ωB97X-D3(BJ) run on reactant complex of the gas-phase protolysis MoHCp(CO)3 + HCOOH → Mo(HCOO)Cp(CO)3 + H2, singlet finished: H-H distance (bond that the reaction forms) = 1.79 Å, H-H Mayer bond order (bond that the reaction forms) = 0.05